DFT results

At the HISS level, a (010)-oriented Ga2In2La3 surface [C2/m, No. 12] (t_film = 10.4 Å) (remark: doubtful: it includes the strain energy of another functional's geometry) shows a surface energy of 0.99 J/m².
According to PBEsol+D3(BJ), the (010) surface of GaAl2As3 [Cmc21] (10.4 Å film) (remark: doubtful: it includes the strain energy of another functional's geometry) has a surface energy of 0.96 J/m².
According to DFT-r2SCAN, a (100)-oriented GaInNa2Se4 surface [I-4, No. 82] (t_film = 6.7 Å) has a surface energy of 0.46 J/m².
According to PET-OMat-S (machine-learned potential), the (0001) surface of MgAg3 [P63/mmc] (7.1 Å film) has a surface energy of 0.77 J/m².
At the DFT-PBEsol level, a (11-20)-oriented InS2Sc surface [P63/mmc, No. 194] (t_film = 3.7 Å) shows a surface energy of 0.52 J/m².
At the DFT-HSE06 level, the (10-10) surface of Hf6CuAs2 [P-62m] (6.3 Å film) (remark: doubtful: it includes the strain energy of another functional's geometry) shows a surface energy of 1.90 J/m².
According to HISS+SOC, the (100) facet of aluminum antimonide (AlSb) [P42/mnm, No. 136] (t_film = 18.7 Å) (remark: doubtful: it includes the strain energy of another functional's geometry) has a surface energy of 0.58 J/m².
At the BEEF-vdW level, the (010) surface of Ti4Mo [P21/m] (4.4 Å film) (remark: doubtful: it includes the strain energy of another functional's geometry) shows a surface energy of 1.85 J/m².
At the DFT (LDA) level, a (100)-oriented Ag2GeSiSr surface [I4mm, No. 107] (t_film = 4.4 Å) (remark: doubtful: it includes the strain energy of another functional's geometry) shows a surface energy of 1.07 J/m².
According to DFT-HSE06, a (010)-oriented BiCsRbTl surface [Imm2, No. 44] (t_film = 12.5 Å) (remark: doubtful: it includes the strain energy of another functional's geometry) has a surface energy of 0.15 J/m².
At the PET-OMat-S (machine-learned potential) level, the (100) surface of Ca4Pd2N [I4/mmm] (7.0 Å film) shows a surface energy of 0.55 J/m².
According to PET-OMat-S (machine-learned potential), a (11-20)-oriented AsBaTl surface [P3m1, No. 156] (t_film = 11.5 Å) has a surface energy of 0.38 J/m².
At the HISS level, the (100) surface of Sc4CNO2 [I4/mmm] (4.5 Å film) (remark: doubtful: it includes the strain energy of another functional's geometry) shows a surface energy of 1.30 J/m².
At the DFT-r2SCAN level, a (110)-oriented PdRh3 surface [P4/mmm, No. 123] (t_film = 7.6 Å) shows a surface energy of 2.41 J/m².
At the DFT-PBEsol level, a (110)-oriented Ba2GaSn6 surface [Fm-3m, No. 225] (t_film = 14.4 Å) shows a surface energy of 0.44 J/m².
According to HISS, the (11-20) surface of Cs2K2HgSb2 [R-3m] (6.1 Å film) (remark: doubtful: it includes the strain energy of another functional's geometry) has a surface energy of 0.18 J/m².